Compound	Space group	Case	Theory	Remark	Result
(001) Pd₃B surface	Pnma	7.2 Å thick film	r2SCAN+rVV10	-	density of states within about 0.2 eV of the Fermi energy 0.314 states/eV per atom
(101̄0) Zr₂HfCN₂ surface	P3̄m1	11.2 Å thick film	DFT (PBEsol)	-	density of states within about 0.2 eV of the Fermi energy 0.325 states/eV per atom
(112̄0) Co₃Ge₂ surface	P6̄m2	3.9 Å thick film	DFT (PBE)	-	density of states within about 0.2 eV of the Fermi energy 1.255 states/eV per atom; spin polarisation of the electronic states near the Fermi level -47.81 %; largest atomic spin magnetic moment 1.291 μ_B
(001) Sn₄Pt surface	Ccce	6.5 Å thick film	WC	-	density of states within about 0.2 eV of the Fermi energy 0.517 states/eV per atom
1T-titanium(IV) selenide	-	2D sheet, 1-layer	PBE+rVV10L	-	density of states within about 0.2 eV of the Fermi energy 0.309 states/eV per atom
palladium (Pd)	-	(001)-oriented surface, 9.7 Å thick film	LDA+SOC	-	density of states within about 0.2 eV of the Fermi energy 2.028 states/eV per atom
(112̄0) Zn₃Ag surface	P6̄m2	7.2 Å thick film	DFT (PBE)	doubtful	density of states within about 0.2 eV of the Fermi energy 0.263 states/eV per atom
HgMgS2	P4/mmm	(110) surface, 8.0 Å film	DFT (PBEsol)	doubtful	density of states within about 0.2 eV of the Fermi energy 0.114 states/eV per atom
(010) SnInAg surface	Cm	6.4 Å thick film	DFT (PBE)	doubtful	density of states within about 0.2 eV of the Fermi energy 0.375 states/eV per atom
(001) orthorhombic tungsten semicarbide surface	-	7.8 Å thick film	DFT (PBEsol)	-	density of states within about 0.2 eV of the Fermi energy 0.625 states/eV per atom
(112̄0) L11 CoPt surface	-	6.8 Å thick film	DFT (PBE)	-	density of states within about 0.2 eV of the Fermi energy 1.299 states/eV per atom; spin polarisation of the electronic states near the Fermi level -62.22 %; largest atomic spin magnetic moment 2.012 μ_B
nickel (Ni)	-	(111)-oriented surface, 7.9 Å thick film	revPBE	-	density of states within about 0.2 eV of the Fermi energy 1.633 states/eV per atom; spin polarisation of the electronic states near the Fermi level -80.00 %; largest atomic spin magnetic moment 0.692 μ_B
CoFe	Cmmm	(100) surface, 7.0 Å film	DFT (PBEsol)	-	density of states within about 0.2 eV of the Fermi energy 1.014 states/eV per atom; largest atomic spin magnetic moment 2.913 μ_B
Cu3SbSe4	I-42m	(100) surface, 8.4 Å film	WC	-	density of states within about 0.2 eV of the Fermi energy 0.677 states/eV per atom
MnNb	-	(010) thin film, thickness ≈ 11 Å, indexed as {110} in the underlying cubic cell, Fe substituted for the outermost Mn	RPBE	-	density of states within about 0.2 eV of the Fermi energy 1.015 states/eV per atom; spin polarisation of the electronic states near the Fermi level 14.65 %; largest atomic spin magnetic moment 1.966 μ_B
ReMoS₄	C2/m	2D sheet, 1-layer	DFT (PBE)	-	density of states within about 0.2 eV of the Fermi energy 0.511 states/eV per atom
(010) NiPdFe surface	Imm2	8.8 Å thick film	DFT-LDA	-	density of states within about 0.2 eV of the Fermi energy 1.088 states/eV per atom; spin polarisation of the electronic states near the Fermi level -67.60 %; largest atomic spin magnetic moment 2.977 μ_B
gold (Au)	I4/mmm	(001)-oriented surface, 10.1 Å thick film	DFT (PBE)	doubtful	density of states within about 0.2 eV of the Fermi energy 0.244 states/eV per atom
(112̄0) PtCoSi₄ surface	R3̄m	3.9 Å thick film	r2SCAN+rVV10	-	density of states within about 0.2 eV of the Fermi energy 0.427 states/eV per atom
SnTiS₄	C2/m	2D sheet, 2L	PBE+D3(BJ)	doubtful	density of states within about 0.2 eV of the Fermi energy 0.134 states/eV per atom
(110) Pd₃Pt₂ surface	Immm	9.1 Å thick film	LDA (VWN)	doubtful	density of states within about 0.2 eV of the Fermi energy 2.039 states/eV per atom
L12 Fe3Pd	Pm-3m	-	r2SCAN meta-GGA	-	density of states within about 0.2 eV of the Fermi energy 0.971 states/eV per atom; mean carrier speed at the Fermi energy 3.141 10⁵ m/s; spin polarisation of the electronic states near the Fermi level -74.93 %; largest atomic spin magnetic moment 3.036 μ_B
(110) rock-salt chromium mononitride surface	-	7.2 Å thick film	DFT (PBE)	not the ground state; doubtful	density of states within about 0.2 eV of the Fermi energy 0.892 states/eV per atom; spin polarisation of the electronic states near the Fermi level 26.85 %; largest atomic spin magnetic moment 2.050 μ_B
TaZrS₂Se₂	Pm	2D sheet, 2L	DFT-LDA	doubtful	density of states within about 0.2 eV of the Fermi energy 0.417 states/eV per atom
InPb4Te5	I4/mmm	(100) surface, 4.5 Å film	r2SCAN+SOC	doubtful	density of states within about 0.2 eV of the Fermi energy 0.176 states/eV per atom
PdNiGe	P4/nmm	(100) surface, 5.5 Å film	RPBE	-	density of states within about 0.2 eV of the Fermi energy 0.505 states/eV per atom
Ni₃Fe₂	-	(100) thin film, thickness ≈ 7 Å, indexed as {211} in the underlying cubic cell, Pt substituted for the outermost Fe	PW91	-	density of states within about 0.2 eV of the Fermi energy 1.127 states/eV per atom; spin polarisation of the electronic states near the Fermi level -50.96 %; largest atomic spin magnetic moment 2.662 μ_B
(111) L12 Fe₃Ge surface	-	8.4 Å thick film	DFT-LDA	-	density of states within about 0.2 eV of the Fermi energy 0.783 states/eV per atom; spin polarisation of the electronic states near the Fermi level -40.40 %; largest atomic spin magnetic moment 2.504 μ_B
Cd	I4/mmm	(001) surface, 13.0 Å film	DFT-LDA	-	density of states within about 0.2 eV of the Fermi energy 0.400 states/eV per atom
titanium monosilicide (TiSi)	Cmmm	(010)-oriented surface, 10.5 Å thick film	WC	-	density of states within about 0.2 eV of the Fermi energy 0.708 states/eV per atom
(100) orthorhombic platinum monosilicide surface	-	5.7 Å thick film	RPBE	-	density of states within about 0.2 eV of the Fermi energy 0.569 states/eV per atom
(100) E-phase NiTiSi surface	-	9.1 Å thick film	DFT-LDA	-	density of states within about 0.2 eV of the Fermi energy 0.671 states/eV per atom